DFT results

Task: estimate the PBE0-D3(BJ)//ωB97X-D3(BJ) result for WHF3 → WHF2 + F (gas phase) (remark: not checked against measurements; a ground state's spin is unsure).
Answer: bond dissociation energy at 0 K 5.45 eV

Q: What does r²SCAN+rVV10 on rev-vdW-DF2 geometries give for an ordered monolayer of the thiol C10H5F17S (R-SH → RS* + ½ H2, R = 1H,1H,2H,2H-perfluorodecyl) on bare Ru(0001) (3.17 molecules per nm², 2 per cell) (remark: not checked against measurements)?
A: The reaction energy per molecule (from the uncoated surface and the gas, negative if favourable) is -3.17 eV and the work function of the uncoated surface is 5.17 eV.

Q: What does r²SCAN+rVV10 + harmonic transition-state theory on rescaled rev-vdW-DF2 geometries and vibrations give for H migration at Cu(111) (toward the bulk) (H coverage 2.0 atoms/nm², from the most stable surface site to the most stable subsurface site up to 2.15 Å deep, tunneling neglected)?
A: The log10 of the rate constant in s⁻¹ (200 °C) is 4.1, the log10 of the rate constant in s⁻¹ (300 °C) is 5.7 and the log10 of the rate constant in s⁻¹ (400 °C) is 6.8.

Q: What does LAK + defect scattering theory give for Si_Ti in Si3 Ti5 (space group P6_3/mcm) (Ti sublattice, 6g sites) (remark: not checked against measurements; only the initial slope, as a whole at.% may add far less)?
A: The residual resistivity in the dilute limit (averaged over directions) is 69.8 μΩ cm per at.%.

Task: estimate the r²SCAN result for an O atom (bonded to 3 In and 1 Ga; to 2 In and 1 Ga without the defect; 3.14 Å from the defect) at an O vacancy holding two H (charge 0; as one H on metal and a hydroxyl; the missing O was bonded to 3 In; nearest metals In at 2.0 Å, In at 2.1 Å, In at 2.3 Å, Zn at 3.0 Å and Zn at 3.2 Å) in InGaZnO4 with an amorphous structure (remark: not checked against measurements; a learned potential made the glass; it may ionize in a larger cell; includes a lasting rearrangement of the glass; with the core hole its sign may differ).
Answer: initial-state O 1s binding-energy shift (relative to its element's mean in the defect-free film) 0.64 eV and initial-state O 1s binding-energy shift (relative to the same atom without the defect) 0.44 eV

Q: What does LDA on PBEsol geometries give for Si randomly substituted for Ti in C1 Ti1 (space group Fm-3m) (concentration 6% on the titanium sublattice, 2.9 per 100 sites overall)?
A: The density of states at the Fermi level is 0.14 states/(eV atom).

Q: What does HSE06-D3//r²SCAN+rVV10 give for SiMe4 adsorbed on amorphous Al2O3 with 7.2 OH per nm² (molecular adsorption, coverage 0.90 nm⁻²) (remark: not checked against measurements; one small patch, and a learned potential made the glass; the surface is metastable, as it has a lower form)?
A: The adsorption energy (negative if bound) is -0.69 eV.

Task: estimate the HISS result for Ru_Zr in monoclinic ZrO2 (spin state with total moment 2 μB for defect charge +2 and 3 μB for defect charge +1) (remark: the spin is unsure; a lower electronic state was found; the host also self-traps holes; such barriers missed their lab check, and real ones can be far lower).
Answer: classical capture barrier from the configuration-coordinate curves (hole capture at charge +1) 0.09 eV and Marcus capture barrier (hole capture at charge +1) 0.11 eV

Q: What does r²SCAN give for Si_N in anosovite-type Ta3N5 (Wyckoff position 8f, coordinated by 4 Ta at 2.12 Å on average) (remark: this charge state isn't settled)?
A: The distance from the Si atom to its nearest neighbour, N (charge +7) is 1.76 Å, the displacement of the Si atom from the lattice site (charge +7) is 2.20 Å, the distance from the Si atom to its nearest neighbour, N (charge +5) is 1.70 Å, the displacement of the Si atom from the lattice site (charge +5) is 2.83 Å, the distance from the Si atom to its nearest neighbour, N (charge +3) is 1.71 Å and the displacement of the Si atom from the lattice site (charge +3) is 2.14 Å.

Task: estimate the PBE0-D3(BJ)//ωB97X-D3(BJ) result for the dissociation of an isolated ZnCl2(OH2) molecule into ZnCl(OH2) and Cl⁻ upon capture of a free electron (remark: not checked against measurements).
Answer: thermochemical threshold energy at 0 K 0.97 eV

Task: estimate the harmonic transition-state theory on rev-vdW-DF2 result for the reaction RhCp(CO)2* → Rh(CO)2* + (Cp)* on Rh(111) precovered with 5.7 NH per nm² (cell cross-section 1.57 nm^2) (remark: this method missed its lab check on clean surfaces' barriers; the barrier may be too high, as the path starts above the reactants' lowest state; DFT didn't follow the whole path; may be too fast, as any rise to the separated fragments isn't counted).
Answer: log10 of the forward rate constant in s⁻¹ (200 °C) 2.1, log10 of the forward rate constant in s⁻¹ (300 °C) 3.9, log10 of the forward rate constant in s⁻¹ (400 °C) 5.3 and log10 of the reaction probability per collision from the gas (300 °C, if the layer doesn't block it) 0.0

Task: estimate the r²SCAN-D4//PBE0-D3(BJ) result for the gas-phase reaction WO2F2 + H2 → WO2HF + HF (remark: not checked against measurements).
Answer: activation enthalpy at 298 K (one step, from separated reactants) 133.2 kJ/mol

Task: estimate the r²SCAN+rVV10 result for S substituting for Si at the coincidence interface of Pnma NiSi(010) with two sheets of graphene (solute coverage of one atom per 1.13 nm², surface unit cells matched 4:21, relative rotation 12.6°, 2.4% and 1% strain on graphene) (remark: not checked against measurements; an idealized interface, with no sites tried inside the graphene).
Answer: segregation energy from a substitutional site in bulk NiSi (negative if bound) (most stable site) -2.02 eV

Q: What does r²SCAN give for Mg segregant at the Ti-terminated Mo(110)/TiN(111) coincidence interface (one solute atom per 0.98 nm², with TiN strained 0.2% and -2.7% to fit a 14:13 surface-cell match at 0.8° rotation) (remark: this method missed its lab check; an idealized interface, with no sites tried inside the TiN)?
A: The Rice-Wang change in the work of separation per solute atom (negative if embrittling) (solute on the TiN fracture surface) is -1.03 eV and the change in the work of separation per area (solute on the TiN fracture surface) is -0.17 J/m².

Task: estimate the harmonic transition-state theory on r²SCAN+rVV10//rev-vdW-DF2 result for SiCl2I* dissociation to SiClI* + Cl* on Ni-terminated δ-Ni2Si(100) (cell axes ordered b < a < c) (remark: the same calculation in rev-vdW-DF2 missed its lab check on barriers; an adsorbate has partly split).
Answer: log10 of the backward rate constant in s⁻¹ (300 °C, per site at unit coverages) 6.3

Q: What does ωB97M-V//ωB97X-D3(BJ) give for gaseous InMe(SH)⁺ (cation of: methyl(sulfanyl)indium)?
A: The ground-state spin multiplicity is 1.

Q: What does CCSD(T)//ωB97X-D3(BJ) give for O atom elimination from RuOF3 upon gas-phase electron capture to leave the RuF3⁻ anion (remark: not checked against measurements; a large triples correction)?
A: The thermochemical threshold energy at 0 K is 0.93 eV.

Q: What does transition-state theory on rev-vdW-DF2//r²SCAN+rVV10 give for the reaction AlMe2(OiPr) → AlC4H10O* + CH3* (AlMe2(OiPr) = isopropoxodimethylaluminium) at a full inhibitor layer of butanethiol (bound by BuSH → C4H9* + S* + ½ H2; 2.7 per nm²), less one molecule per cell, on clean (110) surface of tungsten (supercell area 1.48 nm², p_gas = 10 Pa) (remark: not checked against measurements; with estimated vibrations)?
A: The Arrhenius activation energy of the reaction from the adsorbed state (250 °C) is 0.28 eV, the log10 of the rate constant of the reaction from the adsorbed state in s⁻¹ (250 °C) is 10.4, the log10 of the reverse rate constant in s⁻¹ (250 °C) is 9.9 and the log10 of the forward rate per site in s⁻¹, ignoring the reverse reaction (250 °C) is 4.3.

Task: estimate the r²SCAN+rVV10 result for Mo(CO)6 adsorbed on a full inhibitor layer of pivalic acid (bound by tBuCOOH → C5H9O* + O* + ½ H2; 2.6 per nm²) on bare Mo(110) (1.54 nm² cell).
Answer: shortest distance from the molecule's O to an inhibitor's H 2.51 Å, height of the precursor's Mo above the undisturbed layer's top heavy atom 2.9 Å and net Bader charge of the adsorbed molecule -0.03 e

Task: estimate the HSE result for a Si dangling bond (backed by three Si, a model of the Pb1 centre) with N in place of the Si near the interface of SiO2 on Si(001) (0.7 Å into the Si from interface 2) (remark: one site in one model; not checked against measurements).
Answer: passivation reaction energy (negative if exothermic) exchanging atoms with N2 molecules and Si (Fermi level at mid-gap of Si) -1.15 eV

Q: What does r²SCAN+rVV10 give for fluorinated rutile SnO2(110) with 4.7 terminal F/nm² and 4.7 bridging F/nm², plus 3.1 adsorbed HF/nm² (1.29 nm^2 surface supercell) (remark: a rebuilt layer, which a real surface needn't reach; from a provisional projection; sensitive to the slab's thickness)?
A: The mean ICOHP of the intact back bonds to F before the modification (lifted surface Sn bonded to 4 F of the added atoms) is -3.74 eV and the mean ICOHP of the intact back bonds to F after the modification (lifted surface Sn bonded to 4 F of the added atoms) is -3.04 eV.

Q: What does r²SCAN give for near-interface regular oxygen atom, a-HfO2 on a-InGaZnO4 (2.0 Å into the amorphous InGaZnO4 from interface 2, total charge +1, reaction: O-H → H on another O, sought towards the channel's middle) (remark: one path at one site in one model; may include a change elsewhere in the stack; more than one step, with one saddle converged; only H's modes are counted; not checked against measurements)?
A: The zero-point correction to the forward barrier (with hydrogen) is -0.105 eV, the zero-point correction to the forward barrier (with deuterium) is -0.075 eV, the zero-point correction to the reverse barrier (with hydrogen) is -0.139 eV, the zero-point correction to the reverse barrier (with deuterium) is -0.099 eV, the zero-point correction to the reaction energy (with hydrogen) is 0.034 eV and the zero-point correction to the reaction energy (with deuterium) is 0.024 eV.

Q: What does ωB97M-V//PBE0-D3(BJ) give for the gas-phase reaction AuMe3(CNMe) → AuMe3 + CNMe (CNMe: methyl isocyanide) (remark: this method missed its lab check)?
A: The bond dissociation enthalpy at 298 K is 133.0 kJ/mol, the Gibbs energy of reaction at 298 K and 1 bar is 90 kJ/mol, the Gibbs energy of reaction at 500 K and 1 bar is 59 kJ/mol and the Gibbs energy of reaction at 700 K and 1 bar is 29 kJ/mol.

Task: estimate the binary-encounter-Bethe (BEB) theory on Hartree-Fock orbitals with an ωB97M-V threshold result for gaseous Zr(CF3)(OMe)3 (name: trimethoxo(trifluoromethyl)zirconium) (remark: not checked against measurements; Hartree-Fock's electronic state may differ from DFT's).
Answer: peak total electron-impact ionization cross section 20.1 Å² and electron energy at the peak of the ionization cross section 96 eV

Q: What does rev-vdW-DF2 give for CHNH2* → CHNH* + H* on Co/Si-terminated CoSi2(110) (remark: not checked against measurements)?
A: The reaction energy (each species adsorbed separately) is -0.10 eV.

Task: estimate the LAK on r²SCAN geometries result for a Zn atom (bonded to 4 O at 1.92 to 2.11 Å) in amorphous In-Ga-Zn oxide (In:Ga:Zn = 4:2:3) (defect-free, quenched sample 4) (remark: such values missed their lab check; a learned potential made the glass).
Answer: quadrupole coupling C_Q of ⁶⁷Zn -25.3 MHz

Task: estimate the GGA-PBEsol result for polar orthorhombic (Pca21) HfO2 with Co on 6.25% of the cation sites and compensating vacancies on 3.12% of the O sites (stress-free, one quasi-random Hf30Co2O62 cell, uniform polarization reversal through the tetragonal structure) (remark: not checked against measurements).
Answer: switching barrier 52.0 meV per formula unit, energy of the reversed state relative to the start, with the dopants left in place 17.5 meV per formula unit and spontaneous polarization (half the charge switched along c) 46.5 μC/cm²

Q: What does transition-state theory on ωB97M-V//PBE0-D3(BJ) give for the gas-phase reaction InF3 + H2S → InF2(SH) + HF (remark: not checked against measurements; the saddle lies below the separated products; the reactants first form a complex; the barrier from the reactants' complex may be much higher; at the collision or kT/h limit)?
A: The log10 of the rate per molecule in s⁻¹ under 100 Pa of the co-reactant (400 °C) is 6.8.

Q: What does r²SCAN ΔSCF give for a Ga atom (with a share of the trapped electrons; neighbours O at 1.86, 1.88 and 1.97 Å; nearest metal In at 2.59 Å; 2.98 Å from the defect) at an O vacancy holding one H (charge -1; as H on metal; the missing O was bonded to 2 In and 1 Ga; nearest metals In at 2.0 Å, In at 2.3 Å, Ga at 2.4 Å, Ga at 3.0 Å and Zn at 3.5 Å) in a-In–Ga–Zn–O with cation ratio In:Ga:Zn = 3:1:2 (remark: not checked against measurements; a learned potential made the glass; metals trap two of the electrons, and in HSE06 such forms are almost never as stable as charge +1; without the cell's charged background, about 0.2 eV higher per unit of positive charge)?
A: The core-level Ga 2p binding-energy shift (relative to its element's mean in the defect-free film) is -0.35 eV.

Q: What does GGA-PBEsol give for O on C's site in C (space group Fd-3m) (charge -2) (remark: from a small supercell, whose images affect the defect strongly)?
A: The distance from O to C (the 2 nearest C) is 1.37 Å, the stretching force constant between O and C (the 2 nearest C) is 20.2 eV/Å², the distance from O to C (the 3rd to 4th nearest C) is 2.10 Å and the stretching force constant between O and C (the 3rd to 4th nearest C) is 9.7 eV/Å².

Task: estimate the ωB97X-D3(BJ) result for gaseous TeMeCl⁻ (doublet, anion of: chloro(methyl)tellurium).
Answer: Te-C distance 2.135 Å, Te-Cl distance 2.906 Å and C-Te-Cl angle 80 degrees

Q: What does r²SCAN-D4//ωB97X-D3(BJ) give for the gas-phase ion-pair formation e⁻ + BCl2(NH2) → BCl2⁺ + NH2⁻ + e⁻ (remark: not checked against measurements)?
A: The thermochemical threshold energy at 0 K is 12.40 eV.